Calculations on an O atom (bonded to 3 Ga; 2.80 Å from the defect) at an O vacancy (charge +2; the missing O was bonded to 1 In and 2 Ga; nearest metals Ga at 2.2 Å, In at 2.5 Å, Ga at 2.7 Å, Ga at 3.2 Å and In at 3.7 Å) in amorphous InGaZnO$_{4}$ generated with a cooling rate of 3 K/ps with LAK on r²SCAN geometries (remark: such values missed their lab check; a learned potential made the glass; includes a lasting rearrangement of the glass) yield a ¹⁷O quadrupole coupling C_Q (eQV_zz/h) of 3.78 MHz.